{"compound": "Al at the Σ17 (530)[001] symmetric tilt grain boundary in bcc Mo", "system": "one solute atom per 0.87 nm²", "method": "r2SCAN", "remark": "this method missed its lab check", "E_seg at the most favorable segregation site, relative to a substitutional site in bulk Mo (negative if bound) [eV]": -0.16}
{"compound": "aqueous [MoF5(OH)]²⁻", "system": "octahedral, triplet", "method": "B3LYP-D4/C-PCM with no outer waters", "O–H bond length for the most positively charged H [Å]": 0.972, "ZPVE [kJ mol⁻¹]": 56.8, "coordination number of the Mo center": 6}
{"compound": "Al(CH3)ClI adsorbed on the Al-terminated Al3Ti(110) surface", "method": "detailed balance with unit sticking on RPBE//rev-vdW-DF2", "remark": "the same calculation in rev-vdW-DF2 missed its lab check on binding energies; some starts fell apart, so it may be short-lived", "log10 of the rate constant for desorption in s⁻¹ at 200 °C": 7.6, "log10 of the rate constant for desorption in s⁻¹ at 300 °C": 9.3, "log10 of the rate constant for desorption in s⁻¹ at 400 °C": 10.4}
{"compound": "amorphous InZnO_x (In/Zn = 1/5)", "system": "Zn atom (bonded to 4 O; 3.21 Å from the defect) at an O vacancy (charge +2; the missing O was bonded to 4 Zn; nearest metals Zn at 1.7 Å, Zn at 2.1 Å, Zn at 2.9 Å, Zn at 2.9 Å and Zn at 3.0 Å)", "method": "LAK on r²SCAN geometries", "remark": "such values missed their lab check; a learned potential made the glass", "⁶⁷Zn NMR quadrupolar coupling parameter C_Q [MHz]": 21.0}
{"compound": "aqueous-phase deprotonation [Ga(C4H5O6)(H2O)5]²⁺ → [Ga(C4H4O6)(H2O)4]⁺ + H⁺ + H2O", "system": "ligand, in any protonation state: L-tartrate", "method": "ωB97M-V/SMD//B3LYP-D4 with no outer waters and a literature proton hydration energy", "remark": "this method missed its lab check; the method's mean absolute error on like measurements is 4.1 log units", "−log K_a at 25 °C": -6.9, "standard-state reaction Gibbs free energy (25 °C) [kJ mol⁻¹]": -39.6}
{"compound": "a-InGaZnO4 at a low density of 4.75 g/cm³", "system": "Zn atom (bonded to 4 O; 3.86 Å from the defect) at an O vacancy (charge 0; the missing O was bonded to 1 In and 1 Ga; nearest metals In at 1.6 Å, Ga at 1.6 Å, In at 3.2 Å, Zn at 3.6 Å and Ga at 3.8 Å)", "method": "HSE06 on r²SCAN geometries", "remark": "such values missed their lab check; a learned potential made the glass", "⁶⁷Zn NMR quadrupolar coupling parameter C_Q [MHz]": 22.8}
{"compound": "Al3Hf", "space_group": "I4/mmm", "system": "D022 structure", "method": "r²SCAN + defect scattering theory", "remark": "not checked against measurements; spin-orbit coupling would change it", "residual resistivity per at.% excess Hf in the dilute limit, with Hf_Al antisites at the 2b Al site [μΩ·cm]": 7.91}
{"compound": "dissociation of adsorbed CCCC(C)O into CCCCC* and O* on Al-terminated θ-CuAl2(001)", "method": "rev-vdW-DF2", "remark": "not checked against measurements; the surface itself rearranges", "reaction energy relative to isolated adsorbed species, without coadsorbate interactions [eV]": -1.38}
{"compound": "wurtzite AlN doped with Hf (6.25% of cation sites), charge-compensated by cation vacancies (2.08% of cation sites)", "system": "film orientation (0001), -2% biaxial strain, Al44Hf3N48 simulation cell, one quasi-random structure", "method": "LDA", "remark": "the same calculation in r2SCAN+rVV10 missed its lab check", "ordinary component of the high-frequency dielectric tensor, E ⊥ c": 4.67, "electronic dielectric constant along [0001]": 4.93}
{"compound": "OH-terminated α-cristobalite SiO2(101) bearing 4.9 single Si–OH groups per square nanometer", "system": "C atom (in C8H11O2Si; bonded to 3 H and O; one of 2 alike) of the adsorbed product of the step O-H* + SiPh(OMe)3 → O-SiPh(OMe)2* + MeOH, 0.61 nm⁻² coverage", "method": "r²SCAN ΔSCF on r²SCAN+rVV10 geometries", "remark": "its lab check passed, but had no case like this; the product may have lower forms", "C 1s XPS peak position on a binding-energy scale zeroed at the adsorbate-free surface's vacuum level and calibrated with one measured line [eV]": 292.20}
{"compound": "diamond cubic Si", "space_group": "Fd-3m", "system": "Sc on Si's site, in its lowest form at each charge", "method": "HSE06", "relaxation volume of the defect with charge 0 [Å^3]": 12.7, "dE_f/dε for biaxial strain in the (001) plane, tension positive, q = 0 [meV/%]": -98, "dE_f/dε for uniaxial stress ∥ [110] (ε > 0 in tension, q = 0, min. over orientations) [meV/%]": -51, "rate of change of the formation energy with uniaxial-stress tensile strain along [110], q = 0, highest value over orientations [meV/%]": -40}
{"compound": "GaAs", "space_group": "F-43m", "system": "intrinsic stacking fault on (111), under 3% tensile strain along the plane's normal, counting the work against that constant stress", "method": "PBEsol on r²SCAN geometries", "electron potential-energy step across the fault, towards the cation face [eV]": -0.005}